1. 1T-titanium(IV) selenide: LDA density of states within about 0.4 eV of the Fermi level 0.339 states/eV per atom
2. ordered InP₀.₅As₀.₅ [P3m1, no. 156]: PBE0 calculated widest gap near the Fermi level 1.378 eV, calculated gap between filled and empty levels 1.378 eV
3. GeSiO4 [P2/c]: HSE03 calculated smallest direct gap 4.467 eV
4. ordered Mg₀.₅Zn₀.₅Se [P4/mmm, no. 123]: GGA-PBE highest zone-centre vibration of the computed cell 221.6 cm⁻¹, energy of mixing from MgSe and ZnSe in the Fm-3m structure 11.15 meV/atom
5. ordered Mg₀.₂₅Zn₀.₇₅O [Amm2, no. 38]: rigid-ion Morse (force field) volume 12.3 Å³ per atom
6. Rh₃Ni₂Y [Cmmm, no. 65]: LDA density of states within about 0.4 eV of the Fermi level 1.324 states/eV per atom
7. GST-124 [R3m, no. 160]: SCAN (remark: doubtful: it includes the strain energy of another functional's geometry) formation energy -0.08 eV per atom [experiment: GeSb2Te4 (layered tetradymite-like, R-3m): formation enthalpy -79.14 kJ/mol (298 K, silver-saturated, extrapolated from 455-505 K, EMF of galvanic cells)]
8. HfTi₂CN₂ [Immm, no. 71], substitutional Bi on the Ti site (BiTi), under -0.8% of biaxial strain in the (100) plane (on the ordered crystal's own axes), 25% Bi: GGA-PBE density of states within about 0.4 eV of the Fermi level 0.329 states/eV per atom
9. Lu3GaO6 [R-3], Pb substituting for Ga (site 2 of 2), 1 in 4: PBE0 (remark: doubtful) calculated widest gap near the Fermi level 2.343 eV
10. AlN [F-43m], (110) surface, 4.6 Å film: HSE06@PBE calculated band gap 2.86 eV [experiment: bulk AlN (zinc blende, F-43m): band gap 5.34 eV (indirect)]
11. WVTaSi₆ [I4mm, no. 107]: MACE-MPA-0 (machine-learned potential) volume 13.6 Å³ per atom
12. ordered Hg₀.₅Zn₀.₅Se [P3m1, no. 156], substitutional Sb on the Se site (SbSe) (next to 3 Hg and 1 Zn), 1 in 16: GGA-PBEsol (remark: doubtful: the moment doesn't fit the electron count, so bands are partly filled on this k-mesh) net spin moment of the cell 0.670 μB, largest spin moment on one atom 0.112 μB
13. NbZrHfAlO₈ [I4̄, no. 82]: GGA-PBE (remark: doubtful) hole mass (harmonic mean over directions) 2.146 m_e
14. In₂AlGa₃N₆ [P31m, no. 157]: PET-MAD-S 1.6 (machine-learned potential) volume 12.5 Å³ per atom
15. Zn₂Mg₂S₃Se [P3m1, no. 156], neutral S vacancy (VS) (next to 1 Mg and 3 Zn), 32-atom cell, from the pure elements: PET-OMat-S (machine-learned potential) formation energy 3.71 eV
16. HfTiO4 [C2/m], (100) surface, 10.2 Å film: GGA-PBE ionization potential 6.02 eV
17. MnCaSi [P4/nmm, no. 129], (100) face, 3.9 Å film: RPBE net magnetic moment 1.18 μB per atom
18. Pd₄Y₃ [R3̄, no. 148], neutral Pd vacancy (VPd) (site 1 of 3), 28-atom cell, Pd-rich: r²SCAN formation energy 1.60 eV
19. BiSb₃Te₆ [Cm, no. 8], atomically thin sheet, 2 layers: PBE+D3(BJ) electron affinity 4.30 eV
20. Ni₃CoSi₈ [Pm3̄m, no. 221]: GGA-PBE (remark: doubtful) density of states within about 0.4 eV of the Fermi level 0.166 states/eV per atom
21. Al₁₂W [Im3̄, no. 204]: GGA-PBEsol lattice constant a 7.540 Å, density 3.933 g/cm³, mean distance to the nearest neighbour 2.717 Å, shortest distance between two atoms 2.717 Å [experiment: a = 7.58 Å (Al12W type), density 3.869 g/cm³ (X-ray)]
22. CaZnO2 [R-3m], (11-20) surface, 4.8 Å film: r²SCAN ionization potential 4.03 eV
23. Ti2SiGe3 [C2], (100) surface, 8.7 Å film: PW91 (remark: doubtful: it includes the strain energy of another functional's geometry) surface energy 1.33 J/m²
24. Al₂B₃N₅ [R3m, no. 160], neutral Al vacancy (VAl) (site 2 of 2), 40-atom cell: GGA-PBEsol mean outward shift of the defect site's first shell of neighbours 0.065 Å, largest shift of a host atom 0.084 Å